Calculated properties

Q: What does PBEsol give for Zn substituting for Al in SrAl2Si2 (P-3m1) (1 in 12)?
A: The substitutional energy is 0.45 eV.

Task: estimate the r2SCAN result for Au substituting for Li in LiPd2Sn (Fm-3m) (1 in 8).
Answer: substitutional energy 1.06 eV

Q: What does MACE-MPA-0 (machine-learned potential) give for the point defect Mn_{Fe} in LiFeP (P4/nmm) (substitution level 1/8)?
A: The substitutional energy is -0.03 eV.

Q: What does PBE give for the point defect Cu_{Zn} (site 1 of 2) in CdZn2Te3 (P3m1) (substitution level 1/8)?
A: The substitutional energy is 1.12 eV.

Q: What does PBE give for the point defect Ga_{Zn} in ZnGePAs (R3m) (substitution level 1/7)?
A: The substitutional energy is -0.33 eV.

Q: What does PBE give for O substituting for F in H4AsF (P63mc) (1 in 6)?
A: The substitutional energy is 1.48 eV.

Task: estimate the r2SCAN result for the point defect Si_{As} in InAl3AsPSb2 (Pmm2) (substitution level 1/4) (remark: doubtful).
Answer: substitutional energy 1.93 eV

Q: What does r2SCAN give for vanadium on the Ti site in Hf2TiC3 (P2/m) (substitution level 1/4)?
A: The substitutional energy is 1.36 eV.